Task: estimate the Hartree-Fock result for Zn₂HfSiO₆ [R3, #146] (remark: doubtful: it includes the strain energy of another functional's geometry).
Answer: mixing enthalpy with respect to R3c ZnHfO₃ and R3c ZnSiO₃ 9.258 meV per atom